| Formula | Space group | Functional | Remark | Result |
|---|---|---|---|---|
| MgIn2P2 | P6_3/mmc | SCAN+rVV10 | - | heat of formation -0.39 eV atom⁻¹ |
| CsTaOBrCl3 | P1 | r²SCAN+D3(BJ) | without LO-TO splitting | highest-frequency Γ mode without LO–TO splitting 620 cm-1 |
| MgTa2C | R3m | PBEsol | - | elastic stiffness coefficient c13 69.89 GPa; elastic stiffness coefficient c33 235.8 GPa; elastic stiffness coefficient c44 84.12 GPa; Drude ħω_p (rms average over x, y and z) 2.248 eV; in-plane Drude plasma frequency 2.039 eV; c-axis Drude plasma frequency 2.615 eV |
| Ge2Si | I-4m2 | r²SCAN | - | V/N 21.8 A^3/atom |